Calculated properties

Formula, Space group, System, Method, Remark, Result
Hf8C5, R-3m, constrained to the Ti8C5 lattice, r2SCAN, -, mean distance to the nearest neighbour 2.155 Å; mean distance from the Hf site to its first shell of neighbours 2.157 Å
Rb6PAs, P-6m2, on the lattice of K6PAs, PBE, -, mean distance to the nearest neighbour 3.373 Å; mean distance from the Rb site to its first shell of neighbours 3.672 Å
indium monoselenide, -, "2D sheet, under an in-plane biaxial strain of +2%", PBE, -, mean distance to the nearest neighbour 2.702 Å; height between the outermost atoms 5.295 Å; shortest distance from In to its first shell of neighbours 2.702 Å; longest distance from In to its first shell of neighbours 2.831 Å
AlRuZrMg, F-43m, constrained to the MgZrRuGa lattice, PBEsol, -, mean distance to the nearest neighbour 2.783 Å; mean distance from the Al site to its 8 nearest neighbours 2.783 Å
Zr3TiO8, P2/m, constrained to the TiRu3O8 lattice, PBEsol, -, mean distance to the nearest neighbour 1.961 Å; mean distance from the Zr site to its 6 nearest neighbours 2.022 Å
CdCl2-type CoCl2, R-3m, "+1.6% uniaxial strain along [11-20], other dimensions held", rVV10, -, mean distance to the nearest neighbour 2.451 Å; shortest distance from Cl to its first shell of neighbours 2.451 Å; longest distance from Cl to its first shell of neighbours 2.468 Å
ZnSnO2, Pm, "+1.5% biaxial strain in the (001) plane, other dimensions held", PBE, -, mean distance to the nearest neighbour 2.048 Å; shortest distance from O to its first shell of neighbours 2.000 Å; longest distance from O to its first shell of neighbours 2.245 Å
Ni2GeSi, Pmn2_1, constrained to the Pd2GeSi lattice, PBEsol, -, mean distance to the nearest neighbour 2.413 Å; mean distance from the Ni site to its 10 nearest neighbours 2.692 Å
Pb3Sn, P-4m2, constrained to the GePb3 lattice, PBE, -, mean distance to the nearest neighbour 2.912 Å; mean distance from the Sn site to its 4 nearest neighbours 2.899 Å
BiAs3Se3Te3, -, "2D sheet, constrained to the BiSb3Se3Te3 lattice", r2SCAN, -, mean distance to the nearest neighbour 2.693 Å; height between the outermost atoms 7.018 Å; mean distance from the As site to its 6 nearest neighbours 2.911 Å
Cs2RbF3, I4/mmm, "+2.4% biaxial strain in the (110) plane, other dimensions held", PBE, -, mean distance to the nearest neighbour 2.963 Å; shortest distance from Rb to its first shell of neighbours 2.920 Å; longest distance from Rb to its first shell of neighbours 3.078 Å
alpha-CsCl, Pm-3m, "+1.5% biaxial strain in the (110) plane, other dimensions held", PBE, -, mean distance to the nearest neighbour 3.661 Å; shortest distance from Cl to its first shell of neighbours 3.661 Å; longest distance from Cl to its first shell of neighbours 3.697 Å
PtNi3Si4, Cmc21, "+1.6% uniaxial strain along [010], other dimensions held", PBE, -, mean distance to the nearest neighbour 2.332 Å; shortest distance from Ni to its first shell of neighbours 2.315 Å; longest distance from Ni to its first shell of neighbours 2.837 Å
ReW3, Immm, "+4.5% [001] uniaxial strain, lateral dimensions fixed", PBEsol, -, mean distance to the nearest neighbour 2.718 Å; shortest distance from Re to its first shell of neighbours 2.717 Å; longest distance from Re to its first shell of neighbours 2.826 Å
ZnNiTi2, P4/mmm, constrained to the Mn2NiZn lattice, PBEsol, -, mean distance to the nearest neighbour 2.500 Å; mean distance from the Ti site to its 14 nearest neighbours 2.687 Å
PbGe, F-43m, "+2.25% biaxial strain in the (110) plane, other dimensions held", PBE, -, mean distance to the nearest neighbour 2.817 Å; shortest distance from Pb to its first shell of neighbours 2.817 Å; longest distance from Pb to its first shell of neighbours 2.834 Å
VNb2Mo3S12, -, "2D sheet, under an in-plane biaxial strain of -1.5%", PBE, -, mean distance to the nearest neighbour 2.393 Å; height between the outermost atoms 3.169 Å; shortest distance from V to its first shell of neighbours 2.350 Å; longest distance from V to its first shell of neighbours 2.382 Å
BaPb2As2O8, P1, "+2% biaxial strain in the (010) plane, other dimensions held", PBEsol, -, mean distance to the nearest neighbour 1.890 Å; shortest distance from Pb to its first shell of neighbours 2.300 Å; longest distance from Pb to its first shell of neighbours 3.071 Å
FeMoPBi, P3m1, shear strain of +2.25% between the [0001] and [1-100] directions, PBEsol, -, mean distance to the nearest neighbour 2.400 Å; shortest distance from Mo to its first shell of neighbours 2.425 Å; longest distance from Mo to its first shell of neighbours 2.946 Å
beta-tellurium trioxide, -, shear strain of +3.38% between the [0001] and [11-20] directions, PBEsol, -, mean distance to the nearest neighbour 1.929 Å; shortest distance from O to its first shell of neighbours 1.919 Å; longest distance from O to its first shell of neighbours 1.950 Å
Sn2Mo2S7Se, P3m1, on the lattice of Sn2Ge2S7Se, rev-vdW-DF2, -, mean distance to the nearest neighbour 2.539 Å; mean distance from the Mo site to its 6 nearest neighbours 2.490 Å
AlGaIn3P5, Imm2, shear strain of +3.6% between the [100] and [010] directions, r2SCAN, -, mean distance to the nearest neighbour 2.451 Å; shortest distance from P to its first shell of neighbours 2.393 Å; longest distance from P to its first shell of neighbours 2.542 Å
GeSnSSe3, -, "2D sheet, constrained to the TiSnSSe3 lattice", PBEsol, -, mean distance to the nearest neighbour 2.543 Å; height between the outermost atoms 3.172 Å; mean distance from the Ge site to its 6 nearest neighbours 2.533 Å
MnNiF4, Cmmm, "-2.4% uniaxial strain along [100], other dimensions held", PBEsol, -, mean distance to the nearest neighbour 2.006 Å; shortest distance from Ni to its first shell of neighbours 1.997 Å; longest distance from Ni to its first shell of neighbours 2.016 Å
Ga4N3As, P3m1, "+3% [1-100] uniaxial strain, lateral dimensions fixed", LDA, -, mean distance to the nearest neighbour 2.003 Å; shortest distance from As to its first shell of neighbours 2.303 Å; longest distance from As to its first shell of neighbours 2.489 Å
HfZrSnSe6, P3m1, on the lattice of HfZrSnS6, PBE+D3(BJ), -, mean distance to the nearest neighbour 2.648 Å; mean distance from the Se site to its 3 nearest neighbours 2.648 Å
NbTa7C8, C2/m, "+2% biaxial strain in (001), no Poisson relaxation", PBE, -, mean distance to the nearest neighbour 2.254 Å; shortest distance from Nb to its first shell of neighbours 2.273 Å; longest distance from Nb to its first shell of neighbours 2.288 Å
Al2BiScO6, R3, "+3% biaxial strain in (0001), no Poisson relaxation", PBE, -, mean distance to the nearest neighbour 2.006 Å; shortest distance from O to its first shell of neighbours 1.920 Å; longest distance from O to its first shell of neighbours 2.401 Å
TiZrBa2O6, Pmm2, shear strain of +1.5% between the [001] and [100] directions, PBE, "doubtful: the cells may differ in a second way, such as a distortion that only some of them made, so their differences needn't come from the stated change", mean distance to the nearest neighbour 2.139 Å; shortest distance from Ba to its first shell of neighbours 2.841 Å; longest distance from Ba to its first shell of neighbours 3.113 Å
CuSb4AlTe8, C2/m, "+2% [010] uniaxial strain, lateral dimensions fixed", rev-vdW-DF2, -, mean distance to the nearest neighbour 2.895 Å; shortest distance from Sb to its first shell of neighbours 2.911 Å; longest distance from Sb to its first shell of neighbours 3.327 Å
Al2CS, R3m, -, LDA, doubtful, mean distance to the nearest neighbour 2.019 Å; lattice constant a 3.411 Å; lattice constant c 17.88 Å; mean distance from the Al site to its first shell of neighbours 1.974 Å
zinc-blende GaN, F-43m, on the lattice of AlN, PBEsol, -, mean distance to the nearest neighbour 1.896 Å; mean distance from the Ga site to its 4 nearest neighbours 1.896 Å